Calculated properties

formula & space group & method & intrinsic spin Hall conductivity calculated with HSE06 [ħ/e S/cm] & SHC for spin along the spin-current direction (HSE06) [ħ/e S/cm] \\
\hline
BiLi$_2$Na & Fm$\bar{3}$m, No. 225 & HSE06, intrinsic part, bands filled at 300 K & 0 & 0 \\